DFT results

DFT (PBEsol) gives In substituting for Pb (site 1 of 4) in Pb4Sn2Se5Te [P3m1] (1 in 12) a substitution energy of 0.39 eV. r2SCAN+rVV10 gives Pd substituting for Rh in Y3IrRhPtZn3 [P3] (1 in 6) a substitution energy of -0.17 eV. DFT (PBEsol) predicts that Al substituting for Sn (9-fold site) in Ba3In2Sn3 [P21/m] (1 in 12) has a substitution energy of 1.12 eV. PET-OMat-S (machine-learned potential) predicts that Au substituting for Ag in Co3Ag [P-6m2] (1 in 9) has a substitution energy of -0.25 eV.